Calculated properties

| Compound | Space group | Case | measured | Theory | Remark | Result |
|---|---|---|---|---|---|---|
| NiAgIn₄ | #123 | neutral In monovacancy, 24-atom host supercell | - | vdW-DF3-opt2 | - | near-Fermi-level density of states (DOS, window half-width ≈ 0.4 eV) 0.437 states/eV per atom |
| HgZn2SSe2 | Cm | (010) surface, 8.0 Å film | - | HSE | - | calculated energy gap 2.33 eV |
| Pd5BiAs | P4/mmm | neutral As-on-Bi antisite, 28-atom cell, from the pure elements | - | r²SCAN | - | energy of formation 0.31 eV |
| Cu₅Al₄(1 1 0) | #139 | 5.6 Å slab | - | HISS | doubtful: it includes the strain energy of another functional's geometry | surface energy per unit area 1.47 J/m^2 |
| elpasolite K₂LiAlH₆ | - | - | - | GGA-PBEsol | - | bulk modulus B_0 32 GPa |
| NaLi2MoO3F3 | R3 | - | - | GGA-PBEsol | - | mass per unit volume 3.520 g/cm3; mean nearest-neighbour distance 1.902 Å; a 5.203 Å; c-axis length 14.35 Å; mean Na–neighbor distance (6 nearest neighbors) 2.327 Å; mean Li–neighbor distance (6 nearest neighbors) 2.109 Å |
| cesium tetrachloromanganate(II) (Cs₂MnCl₄) | #12 | - | Cs2MnCl4 (α (low-temperature, K2NiF4 type), I4/mmm): ordered moment = 4.9 μB (for Mn, 4.2 K, neutron diffraction) | GGA-PBEsol | - | maximum atom-resolved spin moment 4.337 Bohr magnetons |
| Pd₃NiSe₈ | #12 | - | - | LDA | doubtful: it includes the strain energy of another functional's geometry | formation energy from the elements -0.33 eV atom⁻¹ |
| Pd₂AgZn₆ | #189 | - | - | SevenNet-0 (machine-learned potential) | - | minimum optical phonon frequency ω_min at the Γ point (imaginary modes negative) 19.78 cm-1 |
| BaCdOSe | P63mc | In substituting for Cd, 1 in 8 | - | AM05 | doubtful: it includes the strain energy of another functional's geometry | substitution energy E_sub 0.67 eV |
| NiAgCu₂In₂ | #156 | Au atom occupying an Ag lattice site, site fraction 1/6 | - | SCAN+rVV10 | doubtful: it includes the strain energy of another functional's geometry | substitution energy E_sub -0.47 eV |
| MnPbTeO₆(112̄0) | #149 | 7.7 Å slab | - | r²SCAN+rVV10 | not the ground state | maximum atom-resolved spin moment 2.591 Bohr magnetons |